r2SCANh gives W4Re3Ir (space group Im-3m) a volume per atom of 15.3 Å³/atom.
r²SCAN predicts that Sc3MoN4 (space group Pm-3m) has a volume per atom of 11.0 Å³/atom.
r²SCAN predicts that Ga2Al4S9 (space group Cmc21) has a volume per atom of 28.3 Å³/atom.
r2SCAN+U gives KFePtO4 (space group Pnma) a volume per atom of 13.5 Å³/atom.
r²SCAN gives Sc5Co2 (space group C2/c) a volume per atom of 19.6 Å³/atom.
r2SCAN+U predicts that CoAuO2 (space group Pna21) has a volume per atom of 15.5 Å³/atom.
r2SCAN+rVV10 gives SrCaSe2 (space group R-3m) a volume per atom of 28.0 Å³/atom.
r2SCANh gives BaPbTi2O6 (space group P3m1) a volume per atom of 13.0 Å³/atom.